LDA gives the (11-20) facet of caesium tribromide (CsBr3) (space group R-3m, #166) (6.4 Å thick) (remark: doubtful: it includes the strain energy of another functional's geometry) a surface energy of 0.13 J/m2.
r2SCAN predicts that the (010) facet of Co3Si (space group Cmcm, #63) (7.3 Å thick) (remark: doubtful: it includes the strain energy of another functional's geometry) has a surface energy of 2.35 J/m2.